Calculated properties

r2SCAN+rVV10 run on non-crystalline MgAl2O4, one He atom, solute at rest in its lowest-energy site in one amorphous cell, centred 2.4 Å from the nearest atom of the solute-free host, minimum solute–host separation r(He–O) = 2.46 Å (remark: a learned potential made the glass) finished: Bader charge of He = -0.04 e, largest displacement of an atom of the glass = 0.06 Å, strain energy of the glass = 0.02 eV